[PBEsol ΔSCF on r2SCAN+rVV10 geometries] bare Al(111), O atom (in CO; bonded to C) of the adsorbed product of the step Ni(CO)4 → Ni(CO)3* + CO*, coverage 0.91 per nm² (remark: its lab check passed, but had no case like this; the product may have lower forms): BE(O 1s) relative to the Fermi edge with single-line experimental calibration = 532.53 eV
[HSE06 ΔSCF on r2SCAN+rVV10 geometries] clean AlN(10-10), O atom (bonded to C, and to Al of the surface; O-C 1.21 Å, O-surface Al 1.87 Å; one of 2 alike) of intact adsorbed W(CO)6, surface concentration Γ = 1.08 nm⁻² (remark: its lab check passed, but had no case like this; at best metastable, as a reacted form is lower; a bond of the surface opens): O 1s core-level binding energy (CLBE, from the surface's pre-adsorption vacuum level, aligned to one measured peak) = 537.97 eV
[r2SCAN ΔSCF on r2SCAN+rVV10 geometries] hydroxylated monoclinic ZrO2(-111), with 4.5 bridging OH per nm², O atom (bonded to C; one of 5 alike) of intact adsorbed W(CO)6, coverage 0.75 per nm² (remark: its lab check passed, but had no case like this): O 1s core-level binding energy (CLBE, from the surface's pre-adsorption vacuum level, aligned to one measured peak) = 539.03 eV, ΔEB(O 1s) relative to the substrate line = 4.37 eV, O 1s core-level shift excluding final-state screening, relative to the same line of the substrate = 3.58 eV, O 1s XPS shift due to final-state effects, measured from the substrate's own peak = 0.79 eV
[PBEsol ΔSCF on r2SCAN+rVV10 geometries] hydroxylated α-Al2O3(0001), with 15.3 bridging OH per nm², surface O atom (bonded to 2 Al, and to Al of the adsorbate; accepting an H bond from O; 0.1 Å above the adsorbate-free surface's top heavy atom) beside the adsorbed product of the step O-H* + AlH3(NEtMe2) → O-AlH2(NEtMe2)* + H2, coverage 0.73 per nm² (remark: its lab check passed, but had no case like this; the product may have lower forms): O 1s core-level binding energy (CLBE, from the surface's pre-adsorption vacuum level, aligned to one measured peak) = 534.11 eV, ΔEB(O 1s) relative to the substrate line = -0.24 eV
[r2SCAN ΔSCF on r2SCAN+rVV10 geometries] (101) surface of α-cristobalite SiO2 with a single-silanol density of 4.9 nm⁻², surface O atom (bonded to Si, and to Sb of the adsorbate; 0.4 Å below the adsorbate-free surface's top heavy atom) beside the adsorbed product of the step O-H* + SbBr3 → O-SbBr2* + HBr, surface concentration Γ = 0.61 nm⁻² (remark: its lab check passed, but had no case like this; the product may have lower forms; less sure, as electrons probably drifted into a level that the hole pulls down): O 1s core-level binding energy (CLBE, from the surface's pre-adsorption vacuum level, aligned to one measured peak) = 537.03 eV, ΔEB(O 1s) relative to the substrate line = -0.94 eV, O 1s XPS shift due to final-state effects, measured from the substrate's own peak = -0.73 eV
[r2SCAN ΔSCF on r2SCAN+rVV10 geometries] (001)-oriented monoclinic HfO2 after surface hydroxylation (7.6 × 10¹⁴ OH/cm² in bridging sites), surface O atom (bonded to 2 Hf, and to Mo of the adsorbate; 0.1 Å below the adsorbate-free surface's top heavy atom) beside intact adsorbed MoF6, surface concentration Γ = 0.95 nm⁻² (remark: its lab check passed, but had no case like this; at best metastable, as a reacted form is lower): O 1s core-level binding energy (CLBE, from the surface's pre-adsorption vacuum level, aligned to one measured peak) = 536.30 eV, ΔEB(O 1s) relative to the substrate line = 1.00 eV, O 1s core-level shift excluding final-state screening, relative to the same line of the substrate = 1.05 eV, O 1s XPS shift due to final-state effects, measured from the substrate's own peak = -0.05 eV
[PBEsol ΔSCF on r2SCAN+rVV10 geometries] bare hexagonal La2O3(0001), surface O atom (bonded to 3 La, and to C of the adsorbate; 0.5 Å above the adsorbate-free surface's top heavy atom) beside intact adsorbed acetic acid, coverage 0.83 per nm² (remark: its lab check passed, but had no case like this; at best metastable, as a reacted form is lower; a little less sure, as it converged slowly): O 1s core-level binding energy (CLBE, from the surface's pre-adsorption vacuum level, aligned to one measured peak) = 535.36 eV
[r2SCAN ΔSCF] monoclinic HfO2(010) between Pt(111) electrodes, O atom (bonded to 1 Si at 1.75 Å and 3 Hf at 2.17 to 2.35 Å; bonded to the added Si; 4.1 Å into the monoclinic HfO2(010) from the electrode's outer plane) at Si on Hf's site (3.2 Å into the monoclinic HfO2(010) from the electrode's outer plane) in a stack (remark: atoms' shifts narrowly missed their lab check; one small model of the interface; atoms move off their sites; the oxide's binding energies are probably too high): O 1s CEBE (zero at EF, scale calibrated to one measured line) = 531.35 eV
[PBEsol ΔSCF on r2SCAN+rVV10 geometries] clean Co(0001), O atom (in OH; bonded to H, and to 3 Co of the surface) of the adsorbed product of the step H2O → OH* + H* (H2O dissociates at a bond to H), surface concentration Γ = 1.19 nm⁻² (remark: the product may have lower forms): BE(O 1s) relative to the Fermi edge with single-line experimental calibration = 531.72 eV
[PBEsol ΔSCF on r2SCAN+rVV10 geometries] pristine bixbyite-type In2O3(111), surface O atom (bonded to 2 In, and to Mo of the adsorbate; 0.3 Å above the adsorbate-free surface's top heavy atom) beside intact adsorbed MoF6, surface concentration Γ = 0.56 nm⁻² (remark: its lab check passed, but had no case like this; partly dissociated, with a bond stretched by over 18%; at best metastable, as a reacted form is lower; a bond of the surface opens): O 1s core-level binding energy (CLBE, from the surface's pre-adsorption vacuum level, aligned to one measured peak) = 536.24 eV, ΔEB(O 1s) relative to the substrate line = 1.13 eV
[PBEsol ΔSCF on r2SCAN geometries] amorphous HfO2 between Ti3AlC(001) electrodes, added O atom (bonded to 6 Ti at 2.06 to 2.15 Å; 2.0 Å into the electrode from the electrode's outer plane) at O on C's site (2.0 Å into the electrode from the electrode's outer plane) in a stack (remark: atoms' shifts narrowly missed their lab check; one small model of the interface; the stack's own moments are left out): O 1s CEBE (zero at EF, scale calibrated to one measured line) = 532.44 eV
[LAK ΔSCF on r2SCAN geometries] sandwich of non-crystalline SiO2 between TiN(001) slabs (oxygen content raised by 1.7 atoms per nm²), O atom (bonded to 1 Si at 1.62 Å, 1 Al at 1.82 Å and 1 Ti at 2.23 Å; bonded to the added Al; 2.2 Å into the amorphous SiO2 from the electrode's outer plane) at Al on N's site (2.0 Å into the amorphous SiO2 from the electrode's outer plane) in a stack (remark: atoms' shifts narrowly missed their lab check; one small model of the interface; atoms move off their sites; the oxide's binding energies are probably too high): O 1s CEBE (zero at EF, scale calibrated to one measured line) = 532.07 eV